crystal  symmetry  case  theory  remark  result
magnesium and tantalum co-doped zinc blende GaN, 16.7 at.% Mg and 8.33 at.% Ta on the cation sublattice  -  stress-free, one quasi-random Ga36Mg8Ta4N48 cell  DFT-PBEsol  the same calculation in HSE06 missed its lab check  calculated Eg (counting any defect levels) 1.0 eV
titanium monosilicide  #62  freestanding NW (wire axis ∥ [001], D = 0.48 nm), 6 atoms per repeat, as Ti3Si3, 300 K, current along the wire  PBEsol on rescaled r2SCAN geometries  not checked against measurements; partly reconstructed from the ideal cut; functionals differ widely on its moments; gapped, so only thermal carriers conduct and the value is very unsure  conductance in the ballistic limit 1.38 G₀; area-normalized ballistic conductance 0.611 ×10¹⁵ S/m²; ballistic conductance per area normalized to the bulk value 2.49; electrical conductivity normalized to the bulk value for the same constant relaxation time 1.73
zinc-blende gallium phosphide  -  pair made of Zn substituting for Ga and a P vacancy, charge +1, spin 1/2, about C3v symmetry, nucleus: P with 4 Ga at 2.36 Å, 5.8 Å from the atom with the most spin, mean of 3 alike  r2SCAN on HSE06 geometries  this charge is never the stable one  ∫(ρ↑ − ρ↓) dV over the atom's Voronoi cell 0.009 electrons
polar Pca2₁ phase of Hf0.5Zr0.5O2 with 6.25 cat.% Ba and compensating vacancies on 3.12% of O sites  -  (111) film at 0% biaxial strain, one quasi-random Hf15Zr15Ba2O62 cell, uniform polarization reversal with oxygen crossing the cation planes, through Pbcm  r2SCAN+rVV10  not checked against measurements  barrier height for polarization switching 125.7 meV per formula unit; energy of the switched state relative to the initial state, with the dopant sites unchanged 0.0 meV per formula unit; spontaneous polarization Ps (half the switched charge along c) 60.0 μC/cm²; out-of-plane Ps 34.8 μC/cm²
gaseous Rh(Me-amd)(CO)2  -  name: dicarbonyl(N,N'-dimethylacetamidinato)rhodium  binary-encounter-Bethe (BEB) theory on G0W0 levels//ωB97X-D3(BJ)  not checked against measurements  total EI cross section (50 eV) 26.4 Å²; total EI cross section (70 eV) 28.3 Å²; total EI cross section (100 eV) 28.0 Å²; total EI cross section (200 eV) 22.9 Å²; total EI cross section (500 eV) 13.7 Å²; total EI cross section (1000 eV) 8.42 Å²
Si(111), with one Br on each top Si atom  -  etch step F(g) → F (on the site's own Si), with none of the surface's bonds parted (the first reaction of F• near the Si-Si back bond of (*Si)3SiBr), 1.15 nm² cell  rev-vdW-DF2//r2SCAN+rVV10  not checked against measurements; its electronic state is in doubt  reaction energy referenced to the separated reactants -2.98 eV
additional tungsten atom in the amorphous HfAl2O5 matrix  -  charge +5, Fermi level at mid-gap, mean over cells' lowest sites  DFT-r2SCAN  not checked against measurements; a learned potential made the glass  solution energy referenced to bulk W 3.36 eV; solution energy relative to a free W atom -4.56 eV
the reaction CH3OH* → CH2OH* + H* on Rh(111) precovered with 11.9 O per nm²  -  1.01 nm² cell  rev-vdW-DF2  not checked against measurements; the layer rearranges into a higher form than its reference, and a lower one may exist  ΔrE for separately adsorbed species 0.80 eV
O vacancy near the interface of SiO2 on Si0.5Ge0.5(001) at its own lattice constant  -  0.0 Å into the amorphous SiO2 from interface 1, at a site bonded to 2 Si  DFT-HSE06  one site in one model; one charge is only metastable; this method missed its lab check; includes rebonding  mass-weighted atomic displacement on charge capture or emission, ΔQ (0/-2) 10.5 amu^½ Å
antipolar orthorhombic (Pbca) Hf0.5Zr0.5O2 with Sc on 12.5% of the cation sites and compensating vacancies on 3.12% of the O sites  -  clamped to the polar phase's (111) plane at -2% biaxial strain, in its own lowest orientation, one quasi-random Hf14Zr14Sc4O62 cell  r2SCAN+rVV10  -  effective CN of Sc 6.4; average first-shell bond length of Sc 2.124 Å; effective CN of Hf 6.7; average first-shell bond length of Hf 2.113 Å; effective CN of Zr 6.6; average first-shell bond length of Zr 2.127 Å
4H-silicon carbide  #186  pair made of Mg substituting for Si and Sc substituting for Si, 4H polytype, charge -1, spin 1, on the hexagonal site of Si and the quasi-cubic site of Si, about C1 symmetry, nucleus: Si with 4 C at 1.80 to 1.89 Å, 1.8 Å from the atom with the most spin  DFT-HSE06  the ground state is unsure; the isotropic part lacks core polarization  A_iso(²⁹Si) 14.7 MHz; ²⁹Si anisotropic hyperfine parameter b (with A∥ = a + 2b) 0.23 MHz
Ga vacancy near the interface of a HfO2 layer on a GaN(0001) substrate  -  6.1 Å into the GaN from interface 1, the Ga face, (0001), of GaN against HfO2, at a site bonded to 4 N  DFT-r2SCAN  one site in one model; not converged with the cell's size; the same calculation in HSE06 missed its lab check  Fermi level position above the GaN VBM where the stable charge state changes between -1 and -3 1.27 eV
wurtzite beryllium oxide  #186  interstitial Pt atom  r2SCAN with HSE06 band edges  a further charge may be stable; a lower state may be missing  most positive thermodynamically stable charge state 4 e; lower end of the stable charge-state range -4 e
Cu  Fm-3m  ordered alloy with Y on 1 of 16 Cu sites, neutral Cu15Y cell of symmetry Im-3m, in tension along [110], other stresses relaxed  DFT-r2SCAN  -  ΔV/V0 at 6.2% tensile strain 1.0 %; ΔV/V0 at 6.9% tensile strain 1.0 %; ΔV/V0 at 7.5% tensile strain 1.0 %
Si-O bond breaking by HF2⁻(aq) in SiO2 modeled as a Si(OSiH3)F2-OSiH3 cluster  -  4 further explicit waters, etchant at 1 mol/L, associative path  ωB97M-V/SMD//B3LYP-D4  this method missed its lab check  ΔG of the product complex vs. separated reactants (25 °C) -8.4 kJ/mol
In-Ga-Zn oxide (amorphous, 5:1:6 metal atomic ratio)  -  O atom (bonded to 2 In and 2 Zn at 1.92 to 2.16 Å), defect-free, quenched sample 7  LAK on r2SCAN geometries  such values missed their lab check; a learned potential made the glass  ¹⁷O NMR quadrupolar coupling parameter C_Q 2.30 MHz